{"compound": "dried a-SiO2 substrate with strained Si exposed at the surface and free OH at 1.4 groups/nm²", "system": "MoCl5 adsorbed on a full inhibitor layer of aniline (bound by aniline → C6H6N* + H*; 1.4 per nm²), cell footprint 1.45 nm²", "method": "transition-state theory on HSE06-D3(BJ)//r²SCAN+rVV10", "remark": "not checked against measurements; one patch of a glass that a learned potential made; the slab has a lower form; with estimated vibrations", "Arrhenius activation energy for molecular desorption (400 °C) [eV]": 1.01, "decadic logarithm of the molecular desorption rate constant in s⁻¹ at 250 °C": 8.1, "decadic logarithm of the molecular desorption rate constant in s⁻¹ at 400 °C": 10.3, "decadic logarithm of the molecular desorption rate constant in s⁻¹ at 550 °C": 11.6}